First-principles data

tetragonal Cd2Hg2ZnTe5 [#119], (100) slab, 6.8 Å slab by BEEF-vdW (remark: doubtful: it includes the strain energy of another functional's geometry) => surface energy 0.23 J/m²
ε1-Cu3Ge, (001) slab, 13.5 Å slab by PBEsol => surface energy 1.15 J/m²
orthorhombic BaZnCl4 [#60], (001) slab, 3.4 Å slab by vdW-DF2 (remark: doubtful: it includes the strain energy of another functional's geometry) => surface energy 0.29 J/m²
rhombohedral Ag3Cu2 [#166], (11-20) slab, 11.1 Å slab by PET-OMat-S (machine-learned potential) => surface energy 0.91 J/m²
rhombohedral Pt2NiSi4 [#166], (10-11) slab, 9.7 Å slab by r²SCAN => surface energy 1.17 J/m²
tetragonal TiW2CrN2 [#99], (110) slab, 8.4 Å slab by r²SCAN => surface energy 2.19 J/m²
orthorhombic SrMgGe [#62], (001) slab, 12.7 Å slab by HSE06 => surface energy 0.75 J/m²
hexagonal ScZrCu4Ga2 [#187], (11-20) slab, 6.2 Å slab by PBEsol => surface energy 1.80 J/m²
tetragonal Ti4PtZn [#123], (110) slab, 8.8 Å slab by r²SCAN => surface energy 2.05 J/m²
CsAuS [Cmcm], (100) surface, 10.4 Å film by HSE06 => surface energy 0.16 J/m²
hexagonal Sc3Pt3CuGe2 [#189], (10-10) slab, 11.4 Å slab by PBEsol => surface energy 1.87 J/m²
tetragonal Sc5PtAu4 [#123], (101) slab, 6.6 Å slab by MACE-MPA-0 (machine-learned potential) => surface energy 1.24 J/m²
tetragonal MgZr2Sn [#139], (100) slab, 4.3 Å slab by MACE-MPA-0 (machine-learned potential) => surface energy 1.19 J/m²
monoclinic VPt4Pd2 [#12], (100) slab, 8.6 Å slab by r²SCAN => surface energy 2.12 J/m²
tetragonal SrPdAgSi2 [#119], (100) slab, 6.5 Å slab by LDA (remark: doubtful: it includes the strain energy of another functional's geometry) => surface energy 1.21 J/m²
tetragonal NbW8 [#139], (100) slab, 4.8 Å slab by PET-OMat-S (machine-learned potential) => surface energy 3.91 J/m²
tetragonal HfTaGe [#139], (100) slab, 7.7 Å slab by PBEsol => surface energy 2.55 J/m²
tetragonal LaAuAgGe2 [#119], (100) slab, 6.5 Å slab by PBEsol => surface energy 1.25 J/m²
monoclinic TiNbAl6 [#12], (010) slab, 9.5 Å slab by WC (remark: doubtful: it includes the strain energy of another functional's geometry) => surface energy 2.14 J/m²
tetragonal SrNi2Si2 [#139], (101) slab, 3.7 Å slab by HISS (remark: doubtful: it includes the strain energy of another functional's geometry) => surface energy 1.18 J/m²
hexagonal La3CoAl3Sn2 [#189], (10-10) slab, 12.8 Å slab by HSE12s (remark: doubtful: it includes the strain energy of another functional's geometry) => surface energy 0.94 J/m²
IrAlF6 [R-3], (10-10) surface, 4.3 Å film by r²SCAN => surface energy 0.82 J/m²
tetragonal CaY2O2 [#139], (100) slab, 9.7 Å slab by PBEsol => surface energy 0.79 J/m²
monoclinic Pt2GeSi2 [#11], (100) slab, 11.9 Å slab by HSE06 (remark: doubtful: it includes the strain energy of another functional's geometry) => surface energy 1.00 J/m²